| Compound | System | Theory | Remark | out-of-plane IR intensity per cell [km/mol] |
|---|---|---|---|---|
| otherwise H-covered Si(110) | band of the Si-H stretch of SiH bonded to three Si (mixed with the Ge-H stretch of GeH3 bonded to Si; 2 modes per cell) at the reacting site before the step GeH3* → GeH* + H2(g) (at two bonded surface atoms (Si-GeH3 and Si-H)), 1.3 nm² cell | r2SCAN+rVV10 | not checked against measurements; this method's intensities are noisy on Si and Ge, and weak ones by twofold or more | 7.0 |
| OH-terminated α-cristobalite SiO₂(101) with 4.9 single Si-OH groups per nm² | band of the bend of OH bonded to Si (the highest in wavenumber of 3 such; one mode per cell) at the reacting site before the step Hf-O-H* + HfCl4 → Hf-O-HfCl3* + HCl (earlier: HfCl4 binds at O-H and loses Cl as HCl, then H2O replaces the grafted group's Cl with OH, releasing HCl (three times)), cell covering 1.6 square nanometres | r2SCAN+rVV10 | not checked against measurements | 44 |